First-principles data

α-cristobalite SiO2(101) with 4.9 single silanols per nm², reaction O-GaEt2* + H2O2 → O-GaEt(OEt)* + H2O (oxidant's insertion; following O-H* + GaEt3 → O-GaEt2* + C2H6; the grafted Ga is bonded to one O and one OH of the surface), 1.63 nm² cell by HSE06-D3(BJ)//r2SCAN+rVV10 with a ωB97M-V cluster correction (remark: not checked against measurements; a higher saddle may lie on the way; the saddle covers only a later part of the step; the saddle covers only part of the step) → reverse activation energy relative to the adsorbed products 0.18 eV
ordered In0.125Al0.875N (space group Cm), Ca_Al center, atomically ordered alloy, substitution at the 2a Wyckoff site, 4 neighbouring N atoms, average site–N distance 1.91 Å by DFT-HSE06 (remark: the host's gap may be too narrow; not checked against measurements) → (0/+1) donor level above the valence band 0.24 eV, donor ionization energy (0/+1) 4.30 eV
wurtzite ZnO (space group P63mc), P on O's site, net spin 1 μB at charge +4 and 0 μB at charge +3 by DFT-r2SCAN (remark: it has rearranged away from the named sites; one charge is never the lowest (negative U); the same atoms are lower as another defect; an unsure charge correction; one vibration describes it poorly; one charge would lose its carrier to a band; such barriers missed their lab check, and real ones can be far lower) → Marcus-theory energy barrier to electron capture, initial charge +4 0.05 eV, ΔEb for hole capture, q = +3 (classical, from potential energy curves along the configuration coordinate) 0.36 eV, Marcus barrier for hole capture in charge state +3 0.27 eV
CuBe (space group Pm-3m), tensile loading in the [110] direction, uniaxial stress state by DFT-r2SCAN → minimum phonon frequency over q-points commensurate with a small supercell at a tensile strain of 5% (excluding acoustic modes at Γ, imaginary given as negative) 1.62 THz
hydroxylated m-HfO2(-111) surface (OH coverage: 2.3 nm⁻² terminal, 2.3 nm⁻² bridging), band of the antisymmetric Hf-O stretch of O bonded to three Hf and Si (mixed with the skeletal bend at Si bonded to three Cl and two O; one mode per cell) at the reacting site after the step O-H* + SiCl4 → O-SiCl3* + HCl, simulation cell of 1.3 nm² by r2SCAN+rVV10 (remark: such values missed their lab check in r2SCAN+rVV10; the product may have lower forms; less sure, as it couples to atoms that were held) → harmonic frequency 527 cm⁻¹, harmonic frequency with H replaced by D 525 cm⁻¹
In-Zn-O in the amorphous phase (In:Zn at. ratio 1:3), Zn atom (bonded to 4 O; 3.16 Å from the defect) at an O vacancy with one H 3.0 Å away (charge -1; as H on metal; the missing O was bonded to 1 In and 3 Zn; the metals nearest to the vacant site are Zn at 1.4 Å, Zn at 1.5 Å, In at 2.1 Å, Zn at 2.5 Å and Zn at 3.2 Å) by HSE06 on r2SCAN geometries (remark: such values missed their lab check; a learned potential made the glass; it may ionize in a larger cell; metals trap two of the electrons, and in HSE06 such forms are almost never as stable as charge +1) → ⁶⁷Zn quadrupole coupling constant (C_Q) 23.8 MHz
Mo3Al (space group Pm-3n), Cr3Si-type structure, in shear on (011) along [100], other stresses relaxed by DFT-r2SCAN (remark: not checked against measurements) → γ_eng at τ_peak 31.5 %
tetragonal strontium titanate, Ag_Ti center, total magnetic moment 1 μB for q = -2 and 0 μB for q = -3 by DD-r2SCAN (remark: depends on the cell's size; may include a distortion of the host itself) → (-3/-2) triple acceptor level above the valence band 2.44 eV, (-3/-2) triple acceptor level below the conduction band 1.31 eV